amorphous Ta74Hf26 oxide; r²SCAN+rVV10 (remark: a learned potential made the glass); average Z*(Hf) 5.32 e; average Z*(O) -2.49 e; average Z*(Ta) 6.05 e
amorphous Ta65Ni35; r²SCAN (remark: a learned potential made the glass; this method failed its lab check); total thermal conductivity λ at T = 100 K 1.96 W m⁻¹ K⁻¹; total thermal conductivity λ at T = 150 K 2.78 W m⁻¹ K⁻¹; total thermal conductivity λ at T = 200 K 3.58 W m⁻¹ K⁻¹; total thermal conductivity λ at T = 250 K 4.37 W m⁻¹ K⁻¹; total thermal conductivity λ at T = 400 K 6.75 W m⁻¹ K⁻¹; total thermal conductivity λ at T = 500 K 8.36 W m⁻¹ K⁻¹
non-crystalline Zn0.51Ge0.3W0.19O1.68; r²SCAN+rVV10 (remark: a learned potential made the glass); specific mass 5.59 g cm⁻³
amorphous Hf49Ti26Al18Sc7 oxide; r²SCAN with HSE06's shift (remark: a learned potential made the glass); calculated Tauc gap energy ET 4.303 eV; index of refraction (n) for 633 nm light 2.123